r2SCAN-D4/SMD//B3LYP-D4 with 12 explicit outer waters run on ionization of the monoanion [CdF3(H2O)3]⁻ to the dianion [CdF3(OH)(H2O)2]²⁻ and H⁺ in aqueous media (remark: the same calculation in ωB97M-V/SMD missed its lab check; the method's mean absolute error on like measurements is 2.6 log units) finished: pKa at 25 °C = 10.1
r²SCAN run on bixbyite In2O3 (Ia-3), interstitial gold atom (remark: this charge state isn't settled) finished: distance from the Au atom to its nearest neighbour, O (charge +3) = 2.21 Å
ωB97M-V/SMD//B3LYP-D4 run on aqueous cleavage of the Si-O bond of Si(OH)3-OCH3 (a cluster model of deposited SiO2) by acid hydrolysis with H3O⁺, explicit solvation by 3 further H2O, 1 mol dm⁻³ etchant, by an associative mechanism (remark: this method missed its lab check; the change with temperature is unreliable; probably too high, as the hydronium must stay beside the bond) finished: Gibbs energy barrier at 80 °C (largest rise from the reactants or any minimum reached first) = 78.7 kJ/mol, log10 of the Eyring rate per bond in s⁻¹ (80 °C, 1 mol/L of etchant) = 1.2, Gibbs energy barrier at 160 °C (largest rise from the reactants or any minimum reached first) = 95.3 kJ/mol, log10 of the Eyring rate per bond in s⁻¹ (160 °C, 1 mol/L of etchant) = 1.5
RPA@PBEsol//r2SCAN+rVV10 run on SiMe3(NMe2) adsorbed on bare β-Si3N4(0001), coverage 0.67 per nm², intact (remark: not checked against measurements; the surface is metastable, as it has a lower form; at best metastable, as a reacted form is lower in r2SCAN+rVV10) finished: adsorption energy (negative if bound) = -2.22 eV
transition-state theory on HSE06-D3(BJ)//r2SCAN+rVV10 run on hydroxylated monoclinic ZrO2(-111), with 4.5 bridging OH per nm², tricarbonyl(trimethylenemethane)ruthenium adsorbed on a full inhibitor layer of trimethoxy(propyl)silane (bound by Si(nPr)(OMe)3 + H* → SiC5H13O2* + CH4O; 2.3 per nm²), less one molecule per cell,, 1.33 nm² cell (remark: not checked against measurements; with estimated vibrations) finished: Arrhenius activation energy of molecular desorption (250 °C) = 1.12 eV, log10 of the rate constant of molecular desorption in s⁻¹ (150 °C) = 3.5, log10 of the rate constant of molecular desorption in s⁻¹ (250 °C) = 6.0, log10 of the rate constant of molecular desorption in s⁻¹ (350 °C) = 7.8
rev-vdW-DF2 run on CH3CHCH2* → CH2CHCH2* + H* on Rh(111) precovered with 9.9 CO/nm², A = 1.01 nm² finished: C-H distance in the transition state (breaking bond) = 1.47 Å, magnitude of the transition state's imaginary frequency (rigid slab) = 599 cm-1, net Bader charge on the adsorbate in the transition state = 0.24 e, zero-point correction to the forward barrier = -0.13 eV
LDA run on 3-layer stack of InSe in AbbA BccB AbbA stacking, bottom-up stacking notation, uppercase anions (remark: not checked against measurements; the LDA lacks long-range dispersion) finished: interlayer binding energy (per interface) = 10.25 meV/Å²
CCSD(T)//ωB97X-D3(BJ) run on the gas-phase dissociation CF3NO → CF3 + NO, parent molecule: trifluoronitrosomethane (remark: not checked against measurements) finished: bond dissociation energy at 0 K = 1.72 eV
PBEsol on rescaled r2SCAN geometries run on Ni-Al compound NiAl (Pm-3m), free-standing 1.07 nm thick (111) film, 13 atomic layers, Al-terminated on both sides, ordered F adlayer of 7.1 atoms/nm² on the top surface, T = 300 K, transport along [1-21] (remark: not checked against measurements) finished: ballistic conductance per width = 9.53 G₀/nm, ballistic conductance per cross-sectional area = 0.687 ×10¹⁵ S/m², ratio to the bulk's ballistic conductance per area = 0.655, ratio to the bulk's conductivity (at the same constant relaxation time) = 0.536, ratio to the clean film's ballistic conductance (along the same crystal direction) = 1.01
ωB97M-V/C-PCM//B3LYP-D4 run on aqueous cleavage of the Si-O bond of Si(CH3)(OH)2-OSiH3 (a cluster model of a low-k organosilicate) by HF with acetic acid, 1 M pre-complexed etchant, +3 explicit H2O, associative route (remark: this method missed its lab check; in ωB97M-V/SMD it lies below a neighboring minimum, so is no barrier from that side) finished: Gibbs energy of the second transition state relative to the separated reactants (H transfer, 25 °C) = 51.9 kJ/mol
transition-state theory on r2SCAN+rVV10 run on SiOCH model surface of methylated a-SiO2 (2.8 Si-CH3/nm², 1.4 OH/nm²), MoO2Cl2 adsorbed on a full inhibitor layer of bis(dimethylamino)dimethylsilane (bound by SiMe2(NMe2)2 + H* → SiC4H12N* + C2H7N; 0.7 per nm²), 1.45 nm² periodic slab, gas held at 10 Pa (remark: not checked against measurements; one patch of a glass that a learned potential made; the slab may have a lower form; with estimated vibrations) finished: log10 of the equilibrium fractional coverage by the intact molecule, ignoring reactions (400 °C) = -9.6
LAK run on Pd2B (palladium boride) (Pnnm), after r2SCAN structural relaxation, unit cell with c < a < b finished: mean Fermi velocity = 8.47 ×10⁵ m/s
PBE0-D3(BJ)//ωB97X-D3(BJ) run on homolytic cleavage of the Y–I bond in gaseous YI (remark: not checked against measurements; includes a large, rough spin-orbit shift; an atom's spin-orbit lowering may be too small) finished: bond dissociation energy at 0 K = 3.60 eV
r2SCAN molecular dynamics run on graphite(0001), one impact of a neutral 42 eV Ar atom, incident along the normal, on a line that passes 0.70 Å from C at the top and 0.72 Å from C at the top, slab at 0 K, depths below the host's highest atom, negative above it (remark: one trajectory, not a mean) finished: gain in potential energy (at 0.9 fs) = -0.02 eV, gain in potential energy (at 5.5 fs) = 0.31 eV, gain in potential energy (at 10.1 fs) = 3.02 eV, gain in potential energy (at 15.1 fs) = 12.83 eV, gain in potential energy (at 18.7 fs) = 19.84 eV, gain in potential energy (at 23.3 fs) = 21.44 eV
HSE06 on r2SCAN+rVV10 geometries run on stack of α-In2Se3-type Ga2Se3 (fourfold side down), α-In2Se3-type Ga2Se3 (fourfold side down) and α-In2Se3-type Ga2Se3 (fourfold side up) (bottom to top) in AbBcA BaAcB AcBbA stacking, bottom-up stacking notation, uppercase anions (remark: not checked against measurements) finished: mean electrostatic potential at layer 2's atoms minus layer 1's (from the bottom) = -1253.1 mV, mean electrostatic potential at layer 3's atoms minus layer 2's (from the bottom) = -4.3 mV
r2SCAN (VASP) run on Ru (Fm-3m), Ti on Ru's site at the intrinsic stacking fault on (111) finished: relaxation volume (far from the fault) = 2.3 Å³
B2GP-PLYP-D3(BJ)//ωB97X-D3(BJ) run on the gas-phase dissociation Mo(iPr)Cl5 → Mo(iPr)Cl4 + Cl (remark: not checked against measurements) finished: bond dissociation energy at 0 K = 1.69 eV
DD-PBE0 on r2SCAN geometries run on an extra Ba atom in organosilicate glass (SiCOH) with CH2 as a quarter of its bridges, Fermi level at mid-gap (remark: not checked against measurements; the glass is a bond-switching model) finished: most stable charge state = 2 e
RPBE run on Ti substituting for Ru at the Σ3 (111)[1-10] symmetric tilt grain boundary in CsCl-type RuAl, one solute atom per 0.62 nm² (remark: not checked against measurements; the fracture surfaces are metastable) finished: Rice-Wang change in the work of separation per solute atom (negative if embrittling) (solute at its most stable site on either fracture surface) = -1.74 eV
HSE06 run on La-incorporated HfO2/SiO2 on Si(001), Si atom (bonded to 1 H at 1.48 Å, 1 O at 1.65 Å and 2 Si at 2.34 Å; 0.5 Å into the Si from the Si/SiO2 interface at the channel's upper face) in a stack (remark: one small model of the interface) finished: intrinsic-atomic-orbital (IAO) charge of Si (ground state) = 0.68 e
harmonic transition-state theory on RPBE//rev-vdW-DF2 run on fluorine transfer from adsorbed Al(CH3CH(CH2)CH3)F to the Al-terminated Al3Ta(110) surface leaving adsorbed Al(CH3CH(CH2)CH3) finished: log10 of the forward rate constant in s⁻¹ (200 °C) = 7.1, log10 of the forward rate constant in s⁻¹ (300 °C) = 8.3, log10 of the forward rate constant in s⁻¹ (400 °C) = 9.1
harmonic transition-state theory on r2SCAN+rVV10//rev-vdW-DF2 run on H2O(a) + I(a) → HI(a) + OH(a) reaction on the Si-terminated (10-11) slab of hexagonal MoSi2 (remark: the same calculation in rev-vdW-DF2 missed its lab check on barriers) finished: log10 of the backward rate constant in s⁻¹ (300 °C, per site at unit coverages) = 9.8
RPBE run on YSi (Cmcm), Si on Y's site paired with one Y vacancy (remark: the same calculation in r2SCAN missed its lab check on diffusion in compounds; a lower path may exist) finished: migration barrier (along c) = 1.50 eV, activation energy of diffusion, formation plus migration (along c, stoichiometric crystal at 300 °C) = 5.66 eV, migration barrier counted from the lowest metastable state on its path (along c) = 1.38 eV
ωB97M-V//r2SCAN+rVV10 run on Ge(100)-(2×1), with one H on each dimer atom, inhibitor layer of (dimethylamino)trimethylsilane (bound by SiMe3(NMe2) + H* → SiC3H9* + C2H7N), 1.28 nm² cell (remark: r2SCAN+rVV10 missed its lab check on layers' densities and losses; the full layer is unfavourable at 200 °C and 100 Pa; this layer may not form) finished: saturation coverage (until sites run out or further molecules gain over 0.5 eV less than the first) = 3.1 molecules per nm²
HSE06 on r2SCAN geometries run on Al_i in amorphous Si2N2O, charge state +1, EF at midgap, averaged over the lowest-energy site of each cell (remark: not checked against measurements; a learned potential made the glass; the guest binds to a flaw of the glass in some cells; the glass settled further in some cells) finished: solution energy (against a free Al atom) = -3.55 eV
ωB97M-V//ωB97X-D3(BJ) run on gaseous Rh(acac), acac: acetylacetonate (remark: a ground state's spin is unsure) finished: ground-state spin multiplicity = 3
r²SCAN run on ZnInGaO4 (zinc indium gallium oxide) (R3m), substitutional yttrium impurity at the gallium site (remark: this charge state isn't settled) finished: distance from the Y atom to its nearest neighbour, O (charge +1) = 2.10 Å, displacement of the Y atom from the lattice site (charge +1) = 0.04 Å
r²SCAN run on Pt-Al compound PtAl2 (Fm-3m), interstitial carbon atom, preferred site, C with 1 Pt and 4 Al as neighbors, host Pt displaced from regular lattice positions finished: shortest C-Pt distance = 1.99 Å, shortest C-Al distance = 2.05 Å, distance of C from the nearest ideal Pt site (a vacated one) = 1.16 Å
r2SCAN with HSE06 band edges run on α-TeO2, substitutional tin impurity at the tellurium site (remark: a further charge may be stable) finished: highest stable charge = 0.00 e, lowest stable charge = -2 e
HSE06 run on N_i in an Ru(0001)/a-Al2O3/Ru(0001) stack, separation of 1.1 Å from the electrode's top atomic plane facing interface 1, areal concentration 10.5×10¹³ cm⁻² (remark: one site in one model; run without spin) finished: number of Bader electrons that the electrode gains from the defect = -0.81, Bader charge of the N atom = -0.92 e
r2SCAN+rVV10 run on a-Al2O3 with a surface OH coverage of 7.2 per nm², reaction [C3H7O]* + MoCl5 → Cl* + [C3H7O]MoCl4 at a full inhibitor layer of isopropanol (bound by iPrOH + OH* → C3H7O* + H2O; 3.6 per nm²), less one molecule per cell,, supercell area of 1.11 nm² (remark: an unconfirmed saddle; one patch of a glass that a learned potential made; the slab has a lower form) finished: reacting Mo-O distance at the transition state = 1.95 Å, reacting Cl-Al distance at the transition state = 2.56 Å, reacting Mo-Cl distance at the transition state = 2.48 Å, reacting O-Al distance at the transition state = 2.31 Å
PBE0-D3(BJ)//ωB97X-D3(BJ) run on gas-phase dissociative electron attachment e⁻ + EtPO3H2 → CH2P(O)(OH)2 + CH3⁻, parent molecule: ethylphosphonic acid (remark: not checked against measurements) finished: thermochemical threshold energy at 0 K = 3.85 eV